Calculations on NaUP3O11(1 0 0) surface (P2_1/c) (outermost layer 2 O, subsurface O, from the bulk band edges) with DFT-r2SCAN yield an ionization potential (IP) of 7.56 eV.
With DFT-HSE06, we obtain for the (10-1) surface of Bi3SbSe3 (P21/m) (ending in Bi over Sb, from the bulk band edges) an ionization potential (IP) of 4.97 eV.
With r²SCAN+rVV10, we obtain for the (110) surface of Ca4Sb2S (I-42d) (ending in Ca (out of CaSb) over Ca, Sb (out of CaSb) and S, from the bulk band edges) an ionization potential (IP) of 2.54 eV.
Calculations on 10H-SiC(10-10) surface (P3m1) (outermost layer SiC (out of Si3C3), subsurface Si3C3, from the bulk band edges) with DFT-r2SCAN yield an ionization potential (IP) of 5.91 eV. Experimentally, SiC (cubic, F-43m) has an ionisation energy of 7 eV (photoemission threshold).